Simulation summary

Zr₄SnTe₅ in C2/m, No. 12 by r2SCAN+rVV10 -> total DOS at the Fermi energy calculated with SOC 0.44 per eV per atom
Zn₂Te₂O₇ in P1, No. 1 by DFT-r2SCAN -> conduction-band density-of-states effective mass 1.5 m0, conduction band effective density of states Nc at 300 K 4.4e+19 cm⁻³, energy of the next conduction band above the lowest one 1.45 eV, hole effective mass 6.7 m0, mh* (DOS) 8.3 m0, hole effective density of states (Nv) at 300 K 6e+20 cm⁻³
RaTaF₇ in P2₁/m, No. 11 by DFT-r2SCAN -> average volume per atom 15.3 Å^3/atom
MnIn2IO8 in Cmmm by DFT-r2SCAN -> effective mass of holes in the c direction 7.1 m0, hole effective mass along the b axis 7.9 m0, a-axis hole mass mh,a 21 m0